Simulation summary

Task: estimate the r2SCAN+rVV10//rev-vdW-DF2 result for the reaction MoF6* + BH2* → MoF5* + BH2F* on Mo(110) (remark: the same calculation in rev-vdW-DF2 missed its lab check; an adsorbed state has a lower form, perhaps behind a barrier; the path may rise further; a lower minimum lies just before the saddle; only an estimate, as no saddle converged; further bonds break past the saddle).
Answer: ΔE‡ from the separately adsorbed reactants 0.15 eV

Task: estimate the optB88-vdW//rev-vdW-DF2 result for the reaction Ru(Me-amd)2* + O* → Ru(Me-amd)* + CH3NC(CH3)(O)NCH3* on Ru(10-15) (Me-amd: N,N'-dimethylacetamidinate) (remark: the same calculation in rev-vdW-DF2 missed its lab check; the saddle is only one stage's, and another may be higher; the barrier may be too low, as DFT didn't follow the whole path; the barrier may be far too high, as the path may not begin at the reactant's lowest pose; DFT didn't follow the whole path).
Answer: ΔE‡ from the separately adsorbed reactants 2.12 eV